Mg5Pt6In (Immm)
functional: optPBE-vdW
density of states within about 0.4 eV of the Fermi level: 0.246 states/eV per atom

Sc6CoAg2 (Amm2), neutral vacant scandium site (VSc) (site 4 of 4), simulation box of 27 atoms
functional: r2SCAN+rVV10
density of states within about 0.4 eV of the Fermi level: 1.204 states/eV per atom

Ta5V2C7 (R-3m)
functional: DFT (LDA)
density of states within about 0.4 eV of the Fermi level: 0.384 states/eV per atom

ZrTiCo2Ni12 (I4/mmm)
functional: DFT (LDA)
density of states within about 0.4 eV of the Fermi level: 1.125 states/eV per atom
spin polarisation near the Fermi level: -50.38 %
shear modulus (Hill average): 94.41 GPa
Young's modulus (Hill average): 249.4 GPa
highest zone-centre vibration of the computed cell: 286.4 cm⁻¹
largest spin moment on one atom: 1.732 μB

Sr3PtGa3Ge2 (P31m), neutral vacant germanium site (VGe), simulation box of 27 atoms
functional: DFT (r2SCAN)
density of states within about 0.4 eV of the Fermi level: 0.349 states/eV per atom

Cu3AsS4 (I-42m), manganese atom occupying a copper lattice site (MnCu) (site 1 of 2), substitution level 1/12
functional: DFT (r2SCAN)
density of states within about 0.4 eV of the Fermi level: 0.225 states/eV per atom
spin polarisation near the Fermi level: -10.36 %
net spin moment of the cell: 4.348 μB
largest spin moment on one atom: 4.157 μB

Sr2RhNi3Sb4 (P-4m2), neutral vacant nickel site (VNi) (5-fold site), simulation box of 30 atoms
functional: DFT (r2SCAN)
density of states within about 0.4 eV of the Fermi level: 0.585 states/eV per atom

Nb3Ir (Pm-3n), manganese atom occupying a niobium lattice site (MnNb), substitution level 1/24
functional: BEEF-vdW
density of states within about 0.4 eV of the Fermi level: 0.794 states/eV per atom
spin polarisation near the Fermi level: 1.71 %
largest spin moment on one atom: 2.334 μB

Mn5Cr3Co4Ge4 (P-43m)
functional: DFT (LDA)
remark: doubtful
density of states within about 0.4 eV of the Fermi level: 0.561 states/eV per atom
spin polarisation near the Fermi level: 40.33 %
largest spin moment on one atom: 2.423 μB

HfTaB4 (P6/mmm), scandium atom occupying a hafnium lattice site (ScHf), substitution level 1/4
functional: AM05
density of states within about 0.4 eV of the Fermi level: 0.205 states/eV per atom

Ba5Rh2Au (Fmmm)
functional: DFT (r2SCAN)
density of states within about 0.4 eV of the Fermi level: 0.648 states/eV per atom

Sc2MnPt9 (P4/mmm), neutral manganese on the platinum site (MnPt) (site 1 of 4), simulation box of 24 atoms
functional: DFT (LDA)
density of states within about 0.4 eV of the Fermi level: 0.703 states/eV per atom
spin polarisation near the Fermi level: 18.19 %
net spin moment of the cell: 12.01 μB
largest spin moment on one atom: 3.685 μB

MgPt3 (I4/mmm), neutral Pt-on-Mg antisite, 32-atom cell
functional: DFT (r2SCAN)
density of states within about 0.4 eV of the Fermi level: 0.744 states/eV per atom

Au3In4Sn2 (I-4m2)
functional: rev-vdW-DF2
remark: doubtful
density of states within about 0.4 eV of the Fermi level: 0.376 states/eV per atom

L21 MnCo2Al, magnesium atom occupying a manganese lattice site (MgMn), substitution level 1/8
functional: DFT (r2SCAN)
density of states within about 0.4 eV of the Fermi level: 0.775 states/eV per atom
spin polarisation near the Fermi level: 18.21 %
net spin moment of the cell: 29.1 μB
largest spin moment on one atom: 3.045 μB

Zn3GaO4 (I-42m), cobalt atom occupying a gallium lattice site (CoGa), substitution level 1/4
functional: hybrid DFT (HSE06)
density of states within about 0.4 eV of the Fermi level: 0.077 states/eV per atom
spin polarisation near the Fermi level: -0.85 %
net spin moment of the cell: 2.989 μB
largest spin moment on one atom: 2.595 μB

La4CoSb2 (Cmmm)
functional: vdW-DF-cx
density of states within about 0.4 eV of the Fermi level: 0.681 states/eV per atom

Hf3Ta2NbC6 (Pmm2), nitrogen atom occupying a carbon lattice site (NC) (site 2 of 6), 8.33% N substitution
functional: DFT-PBEsol
density of states within about 0.4 eV of the Fermi level: 0.239 states/eV per atom

CoPdCuSn (P3m1)
functional: hybrid DFT (HSE06)
density of states within about 0.4 eV of the Fermi level: 0.375 states/eV per atom

Zr3Mo2 (I4/mmm)
functional: hybrid DFT (HSE06)
density of states within about 0.4 eV of the Fermi level: 1.092 states/eV per atom

Ca4MgAg (P4/mmm), lithium atom occupying a silver lattice site (LiAg), substitution level 1/4
functional: DFT (r2SCAN)
density of states within about 0.4 eV of the Fermi level: 0.866 states/eV per atom

TiNiPt2Al2 (Pm)
functional: DFT (r2SCAN)
remark: doubtful: the average over energy may be far from the value at the Fermi level itself, and can even change the other way
density of states within about 0.4 eV of the Fermi level: 0.646 states/eV per atom

Sn4S3Se2Te3 (P3m1), neutral sulfur on the tin site (SSn) (site 2 of 4), simulation box of 36 atoms
functional: r2SCAN+SOC
density of states within about 0.4 eV of the Fermi level: 0.183 states/eV per atom

FeSb2O6 (P42/mnm), neutral vacant iron site (VFe), simulation box of 36 atoms
functional: DFT (r2SCAN)
density of states within about 0.4 eV of the Fermi level: 0.119 states/eV per atom
spin polarisation near the Fermi level: -96.47 %
net spin moment of the cell: 14.01 μB
largest spin moment on one atom: 3.979 μB

Ta16AgAu (C2/m)
functional: HISS
density of states within about 0.4 eV of the Fermi level: 0.624 states/eV per atom

rock-salt scandium monoselenide, carbon atom occupying a selenium lattice site (CSe), substitution level 1/16
functional: DFT (LDA)
density of states within about 0.4 eV of the Fermi level: 0.615 states/eV per atom

Y8IrZn2 (P-1), neutral yttrium on the zinc site (YZn), simulation box of 33 atoms
functional: DFT-PBEsol
density of states within about 0.4 eV of the Fermi level: 0.927 states/eV per atom

ScPdIn5 (P4/mmm)
functional: HSE12
density of states within about 0.4 eV of the Fermi level: 0.309 states/eV per atom

TiNb11 (P2/m)
functional: DFT (r2SCAN)
density of states within about 0.4 eV of the Fermi level: 1.399 states/eV per atom

W2Mo2Ir3Pt (Pmm2), neutral vacant iridium site (VIr) (site 3 of 3), simulation box of 32 atoms
functional: DFT (r2SCAN)
density of states within about 0.4 eV of the Fermi level: 0.577 states/eV per atom

LaCu2Bi2S2O4 (I4/mmm), neutral vacant sulfur site (VS), simulation box of 33 atoms
functional: r2SCAN+D3(BJ)-ATM
density of states within about 0.4 eV of the Fermi level: 0.244 states/eV per atom

CuTi4InSe8 (I-4m2), neutral vacant selenium site (VSe) (next to 1 In and 3 Ti), simulation box of 28 atoms
functional: BEEF-vdW
density of states within about 0.4 eV of the Fermi level: 0.517 states/eV per atom
spin polarisation near the Fermi level: 61.44 %
net spin moment of the cell: 7.412 μB
largest spin moment on one atom: 0.828 μB